{"compound": "Cd2 Mg3 Sc10 Se3 Te21 Zr2", "space_group": "P3m1", "system": "NM calculation", "method": "r²SCAN+rVV10", "formation energy per atom [eV atom⁻¹]": -1.27}
{"compound": "As1 Cu1 Li2", "space_group": "F-43m", "method": "an optimally tuned hybrid (PBE-based, with a spin-orbit correction)", "calculated difference between the minimum direct gap and the fundamental gap with the optimally tuned hybrid functional [eV]": 0.00}
{"compound": "Bi1 Ru4 Sc3", "space_group": "Im-3m", "system": "(211) face", "method": "r²SCAN+rVV10", "WF [eV]": 4.04}
{"compound": "O3 Rh1 Sm1", "space_group": "P2₁/m", "system": "(100) face", "method": "r²SCAN+rVV10", "remark": "about 1.7 eV less on a face of like energy; 4f levels left out", "VBM depth below vacuum (semi-local functional) [eV]": 4.73, "E_vac − E_CBM (semilocal DFT) [eV]": 3.69}
{"compound": "Cd2 F2 O1", "space_group": "Ibca", "method": "r²SCAN+rVV10", "mass density [g/cc]": 6.28, "energy relative to competing phases [meV/atom]": 50, "E_coh [eV atom⁻¹]": 3.45}
{"compound": "As1 Ge1 O6 Tl1", "space_group": "P2/m", "method": "HSE", "calculated VBM–CBM gap [eV]": 2.39}
{"compound": "Bi2 S1", "space_group": "P-3m1", "method": "r²SCAN+rVV10", "incompressibility [GPa]": 38}
{"compound": "O2 W1", "space_group": "Pbcn", "method": "r²SCAN+U", "maximum atomic magnetic moment μ_max [μB]": 0.89, "magnetisation μ_0M [T]": 0.00, "magnetic energy difference ΔE = E_other − E_FM (lowest-energy other order) [meV per magnetic atom]": -26}
{"compound": "Mo3 Nb1 O11", "space_group": "P2₁/m", "method": "r²SCAN+U+rVV10", "remark": "the magnetic order is undecided", "maximum atomic magnetic moment μ_max [μB]": 0.57, "magnetisation μ_0M [T]": 0.05, "magnetic energy difference ΔE = E_other − E_FM (lowest-energy other order) [meV per magnetic atom]": 0.0}
{"compound": "Ag23 Au1 F48 K1 Ni7", "space_group": "P-1", "method": "r²SCAN+U", "density of states at the Fermi level [per eV per atom]": 0.249}
{"compound": "Re2 Sc2 Ta2 W3", "space_group": "I4/mmm", "system": "(001) face", "method": "r²SCAN+rVV10", "WF [eV]": 3.06}
{"compound": "Sr3ThHf2N6", "space_group": "C2/m", "method": "r²SCAN", "calculated minimum vertical gap between the valence and conduction bands [eV]": 1.05}
{"compound": "In1 Pd1 Rh1 Zn1", "space_group": "F-43m", "method": "r²SCAN+rVV10", "mass density [g/cc]": 10.71, "energy relative to competing phases [meV/atom]": 37, "E_coh [eV atom⁻¹]": 4.18, "density of states at the Fermi level [per eV per atom]": 0.53}
{"compound": "Ta2Nb4AuBi", "space_group": "Cmcm", "method": "r²SCAN", "volume per atom [Å³/atom]": 20.1}
{"compound": "Ge1 Li2 Pb1 S4", "space_group": "I-42m", "method": "r²SCAN", "shear modulus μ [GPa]": 20, "elastic modulus (E) [GPa]": 51}
{"compound": "Ge1 Ir1 Pd2 Te2", "space_group": "Pnma", "method": "r²SCAN", "formation energy per atom [eV atom⁻¹]": -0.31}
{"compound": "Al4 Ni1 Ru3", "space_group": "P4/mmm", "method": "r²SCAN", "volume per atom [Å³/atom]": 12.9}
{"compound": "Hf2 Mn1 N4", "space_group": "Pnnm", "method": "r²SCAN", "formation energy per atom [eV atom⁻¹]": -1.31}
{"compound": "Cu1 K2 Te4 V1", "space_group": "Fddd", "system": "temperature: 300, carriers: electrons, doping: 19", "method": "AMSET in r²SCAN with spin-orbit coupling", "AMSET-calculated electron mobility μ_e at room temperature [cm2/V·s]": 8, "n-type Seebeck coefficient S (10¹⁹ cm⁻³, 300 K, AMSET) [uV/K]": -408, "(S²σ)_max (n-type, T = 300 K, AMSET) [μW/(cm K²)]": 19.1}
{"compound": "Bi2 Sr9 Te6", "space_group": "P-31m", "method": "r²SCAN+rVV10", "formation energy per atom [eV atom⁻¹]": -1.69}
{"compound": "Al1 Co1 Fe1 Si1", "space_group": "F-43m", "method": "r²SCAN", "maximum atomic magnetic moment μ_max [μB]": 0.64, "magnetisation μ_0M [T]": 0.00, "abs((N_↑ − N_↓)/(N_↑ + N_↓)) at E_F [%]": 0.00, "magnetic energy difference ΔE = E_other − E_FM (lowest-energy other order) [meV per magnetic atom]": -19}
{"compound": "F1 La4 N2", "space_group": "P-3m1", "method": "GGA-PBEsol", "magnetic moment per atom [μB/atom]": 0.00}
{"compound": "Ag1 Cu4 Lu1", "space_group": "F-43m", "method": "LDA", "volume per atom [Å³/atom]": 13.6}
{"compound": "Co3 Ni1 Si8", "space_group": "I4/mmm", "method": "r²SCAN", "shear modulus μ [GPa]": 85, "elastic modulus (E) [GPa]": 223}